{"formula": "gaseous [MoEt5]2", "xc": "PBE0-D3(BJ)", "remark": "a ground state's spin is unsure", "molecular dipole moment [D]": 0.38, "highest occupied molecular orbital (HOMO) energy [eV]": -5.39, "calculated HOMO–LUMO gap [eV]": 4.18, "E_ZPVE [kJ/mol]": 1701.9, "standard molar entropy at 298 K [J/(mol K)]": 931, "harmonic frequency of the mode with the highest IR intensity [1/cm]": 3026}
{"formula": "gaseous Mo(CO)(PH3)", "case": "name: carbonyl(phosphine)molybdenum", "xc": "ωB97M-V without VV10//ωB97X-D3(BJ)", "remark": "a ground state's spin is unsure", "electric dipole moment [D]": 4.93}
{"formula": "gaseous ZnMe(nPr)", "case": "name: methyl(propyl)zinc", "xc": "ωB97M-V without VV10//ωB97X-D3(BJ)", "electric dipole moment [D]": 0.26}
{"formula": "gaseous Ta(NtBu)(NEtMe)2", "case": "name: (tert-butylimido)bis(ethylmethylamido)tantalum", "xc": "ωB97M-V without VV10//ωB97X-D3(BJ)", "electric dipole moment [D]": 2.53}
{"formula": "gaseous Ni(NMe2)2", "case": "name: bis(dimethylamido)nickel", "xc": "ωB97M-V without VV10//ωB97X-D3(BJ)", "remark": "a ground state's spin is unsure", "electric dipole moment [D]": 0.00}
{"formula": "isolated neutral Ti–Ta diatomic system", "case": "lowest electronic state found, positive when Ta carries the partial positive charge", "xc": "scalar-relativistic r2SCAN", "electric dipole moment at an internuclear distance of 0.3 Å [D]": 1.97, "electric dipole moment at an internuclear distance of 0.35 Å [D]": 2.33, "electric dipole moment at an internuclear distance of 0.4 Å [D]": 1.65, "electric dipole moment at an internuclear distance of 0.45 Å [D]": 0.39, "electric dipole moment at an internuclear distance of 0.5 Å [D]": -1.06, "electric dipole moment at an internuclear distance of 0.6 Å [D]": -2.06}
{"formula": "isolated neutral N–Zn diatomic system", "case": "lowest electronic state found, positive when Zn carries the partial positive charge", "xc": "scalar-relativistic r2SCAN", "electric dipole moment at an internuclear distance of 1.5 Å [D]": 3.53, "electric dipole moment at an internuclear distance of 1.6 Å [D]": 3.72, "electric dipole moment at an internuclear distance of 1.8 Å [D]": 1.06, "electric dipole moment at an internuclear distance of 2 Å [D]": 1.16}
{"formula": "an isolated pair of neutral Sr and Cd atoms", "case": "lowest electronic state found, positive if the Cd end is positive", "xc": "scalar-relativistic r2SCAN", "electric dipole moment at an internuclear distance of 0.7 Å [D]": -5.66, "electric dipole moment at an internuclear distance of 0.8 Å [D]": -5.35, "electric dipole moment at an internuclear distance of 0.9 Å [D]": -5.58, "electric dipole moment at an internuclear distance of 1 Å [D]": -6.09, "electric dipole moment at an internuclear distance of 1.1 Å [D]": -6.65, "electric dipole moment at an internuclear distance of 1.2 Å [D]": -7.14}
{"formula": "an isolated pair of neutral Ca and Hg atoms", "case": "lowest electronic state found, positive if the Hg end is positive", "xc": "scalar-relativistic r2SCAN", "electric dipole moment at an internuclear distance of 0.7 Å [D]": -3.06, "electric dipole moment at an internuclear distance of 0.8 Å [D]": -2.64, "electric dipole moment at an internuclear distance of 0.9 Å [D]": -3.01, "electric dipole moment at an internuclear distance of 1 Å [D]": -3.83, "electric dipole moment at an internuclear distance of 1.1 Å [D]": -4.77, "electric dipole moment at an internuclear distance of 1.2 Å [D]": -5.62}
{"formula": "gaseous ZrCpCl3", "case": "name: trichloro(cyclopentadienyl)zirconium", "xc": "ωB97M-V without VV10//ωB97X-D3(BJ)", "electric dipole moment [D]": 4.26}
{"formula": "gaseous CF3OO", "case": "name: trifluoromethylperoxyl radical", "xc": "ωB97M-V without VV10//ωB97X-D3(BJ)", "electric dipole moment [D]": 0.73}
{"formula": "gaseous InFCl2", "case": "name: dichlorofluoroindium", "xc": "ωB97M-V without VV10//ωB97X-D3(BJ)", "electric dipole moment [D]": 1.03}
{"formula": "isolated neutral Br–Pb diatomic system", "case": "lowest electronic state found, positive when Pb carries the partial positive charge", "xc": "scalar-relativistic r2SCAN", "electric dipole moment at an internuclear distance of 0.35 Å [D]": -3.38, "electric dipole moment at an internuclear distance of 0.4 Å [D]": -2.01, "electric dipole moment at an internuclear distance of 0.45 Å [D]": 1.61, "electric dipole moment at an internuclear distance of 0.5 Å [D]": 2.68, "electric dipole moment at an internuclear distance of 0.6 Å [D]": -0.94, "electric dipole moment at an internuclear distance of 0.7 Å [D]": -2.68}
{"formula": "gaseous LuH3", "xc": "PBE0-D3(BJ)", "molecular dipole moment [D]": 2.46, "highest occupied molecular orbital (HOMO) energy [eV]": -7.17, "calculated HOMO–LUMO gap [eV]": 5.11, "E_ZPVE [kJ/mol]": 35.1, "standard molar entropy at 298 K [J/(mol K)]": 252, "harmonic frequency of the mode with the highest IR intensity [1/cm]": 1494}
{"formula": "gaseous Rh(C5Me5)(C2H4)", "case": "name: (ethylene)(pentamethylcyclopentadienyl)rhodium", "xc": "ωB97M-V without VV10//ωB97X-D3(BJ)", "electric dipole moment [D]": 2.04}
{"formula": "gaseous RhHCp(OH)", "xc": "ωB97X-D3(BJ)", "electric dipole moment [D]": 3.45}
{"formula": "gaseous TaO2Cl", "case": "name: chlorodioxotantalum", "xc": "ωB97M-V without VV10//ωB97X-D3(BJ)", "electric dipole moment [D]": 5.16}
{"formula": "gaseous MoO(SiH3O)(SiH3)F2", "xc": "ωB97X-D3(BJ)", "electric dipole moment [D]": 3.47}
{"formula": "isolated neutral O–Lu diatomic system", "case": "lowest electronic state found, positive when Lu carries the partial positive charge", "xc": "scalar-relativistic r2SCAN", "electric dipole moment at an internuclear distance of 1.1 Å [D]": -1.91, "electric dipole moment at an internuclear distance of 1.2 Å [D]": -0.84, "electric dipole moment at an internuclear distance of 1.3 Å [D]": 0.39, "electric dipole moment at an internuclear distance of 1.4 Å [D]": 1.63, "electric dipole moment at an internuclear distance of 1.5 Å [D]": 2.75}
{"formula": "gaseous ZrCl4", "xc": "PBE0-D3(BJ)", "molecular dipole moment [D]": 0.00, "highest occupied molecular orbital (HOMO) energy [eV]": -9.71, "calculated HOMO–LUMO gap [eV]": 7.02, "E_ZPVE [kJ/mol]": 13.0, "standard molar entropy at 298 K [J/(mol K)]": 363, "harmonic frequency of the mode with the highest IR intensity [1/cm]": 427}
{"formula": "gaseous BiH3", "xc": "PBE0-D3(BJ)", "molecular dipole moment [D]": 1.04, "highest occupied molecular orbital (HOMO) energy [eV]": -7.70, "calculated HOMO–LUMO gap [eV]": 7.14, "E_ZPVE [kJ/mol]": 46.7, "standard molar entropy at 298 K [J/(mol K)]": 241, "harmonic frequency of the mode with the highest IR intensity [1/cm]": 1839}
{"formula": "isolated neutral Re–Bi diatomic system", "case": "lowest electronic state found, positive when Bi carries the partial positive charge", "xc": "scalar-relativistic r2SCAN", "electric dipole moment at an internuclear distance of 1.6 Å [D]": 0.69, "electric dipole moment at an internuclear distance of 1.8 Å [D]": -0.74, "electric dipole moment at an internuclear distance of 2 Å [D]": -0.75, "electric dipole moment at an internuclear distance of 2.2 Å [D]": -0.63, "electric dipole moment at an internuclear distance of 2.4 Å [D]": -0.45}
{"formula": "gaseous MoCl5(OiPr)", "xc": "PBE0-D3(BJ)", "molecular dipole moment [D]": 5.15, "highest occupied molecular orbital (HOMO) energy [eV]": -8.56, "calculated HOMO–LUMO gap [eV]": 3.27, "E_ZPVE [kJ/mol]": 276.4, "standard molar entropy at 298 K [J/(mol K)]": 515, "harmonic frequency of the mode with the highest IR intensity [1/cm]": 380}
{"formula": "gaseous MoF4(OH)", "case": "name: tetrafluoro(hydroxo)molybdenum", "xc": "ωB97M-V without VV10//ωB97X-D3(BJ)", "electric dipole moment [D]": 1.43}
{"formula": "gaseous GaFI", "case": "name: fluoroiodogallium", "xc": "ωB97M-V without VV10//ωB97X-D3(BJ)", "electric dipole moment [D]": 2.02}
{"formula": "gaseous Ga(PMe3)ClH2", "case": "from the crystal with space group P21, 2 formula units per primitive cell", "xc": "rev-vdW-DF2", "electric dipole moment [D]": 6.80, "lowest harmonic frequency [1/cm]": 44, "Ga-Cl bond length (avg.) [Å]": 2.245, "Ga-P bond length (avg.) [Å]": 2.436}
{"formula": "gaseous BCl(OiPr)2", "xc": "PBE0-D3(BJ)", "molecular dipole moment [D]": 2.56, "highest occupied molecular orbital (HOMO) energy [eV]": -8.33, "calculated HOMO–LUMO gap [eV]": 8.08, "E_ZPVE [kJ/mol]": 536.1, "standard molar entropy at 298 K [J/(mol K)]": 464, "harmonic frequency of the mode with the highest IR intensity [1/cm]": 1471}
{"formula": "isolated neutral P–Sc diatomic system", "case": "lowest electronic state found, positive when Sc carries the partial positive charge", "xc": "scalar-relativistic r2SCAN", "electric dipole moment at an internuclear distance of 0.15 Å [D]": -1.76, "electric dipole moment at an internuclear distance of 0.2 Å [D]": -1.75, "electric dipole moment at an internuclear distance of 0.25 Å [D]": 1.77, "electric dipole moment at an internuclear distance of 0.3 Å [D]": 3.32, "electric dipole moment at an internuclear distance of 0.35 Å [D]": 5.39, "electric dipole moment at an internuclear distance of 0.4 Å [D]": 5.32}
{"formula": "an isolated pair of neutral Hg and Tl atoms", "case": "lowest electronic state found, positive if the Tl end is positive", "xc": "scalar-relativistic r2SCAN", "electric dipole moment at an internuclear distance of 2.8 Å [D]": 0.11}
{"formula": "gaseous RhH3(CO)3", "xc": "ωB97X-D3(BJ)", "electric dipole moment [D]": 1.70}
{"formula": "gaseous CoCl2", "xc": "ωB97X-D3(BJ)", "electric dipole moment [D]": 0.00}
{"formula": "gaseous TiCl3(OPh)", "case": "name: trichloro(phenoxo)titanium", "xc": "ωB97M-V without VV10//ωB97X-D3(BJ)", "electric dipole moment [D]": 3.28}